First-principles data

| Compound | Symmetry | System | Theory | Result |
|---|---|---|---|---|
| HfZnN2 | P3m1, no. 156 | carriers: electrons | PBEsol, with HSE06's band energies | electron mobility μ_e along the most favorable axis, from full electron–phonon matrix elements 30 cm² V⁻¹ s⁻¹; in-plane (basal) mobility of electrons in a uniaxial crystal 30 cm² V⁻¹ s⁻¹; weighted electron mobility μ(m*_DOS/m_e)^(3/2) 160 cm² V⁻¹ s⁻¹; electron momentum scattering time 12 fs; abs(S) at n_e = 10¹⁸ cm⁻³ (same model) 620 μV K⁻¹; conduction-band density-of-states mass from the HSE06 band structure 3.49 m₀ |
| ZnMg2S3 | Cc, no. 9 | carriers: electrons | PBEsol, with HSE06's band energies | electron mobility μ_e along the most favorable axis, from full electron–phonon matrix elements 270 cm² V⁻¹ s⁻¹; weighted electron mobility μ(m*_DOS/m_e)^(3/2) 33 cm² V⁻¹ s⁻¹; electron momentum scattering time 39 fs; abs(S) at n_e = 10¹⁸ cm⁻³ (same model) 270 μV K⁻¹; acoustic phonon contribution to electron resistivity (to the nearest 5%) 5 %; conduction-band density-of-states mass from the HSE06 band structure 0.25 m₀ |